## beta-mercuric chromate
Pollmann-Büttner model on r2SCAN+rVV10, with the ions' screening results
direct excitonic binding energy corrected for screening by lattice polarization: 0.3078 eV
direct exciton radius including ionic screening: 3.2 angstrom

## potassium tetraselenoantimonate (K3SbSe4) (space group I-43m)
Pollmann-Büttner model on r2SCAN+rVV10, with the ions' screening results
direct excitonic binding energy corrected for screening by lattice polarization: 0.2038 eV
direct exciton radius including ionic screening: 5.9 angstrom

## cubic thallium iodide
Pollmann-Büttner model on r2SCAN+rVV10, with the ions' screening results
direct excitonic binding energy corrected for screening by lattice polarization: 0.0057 eV
direct exciton radius including ionic screening: 36.0 angstrom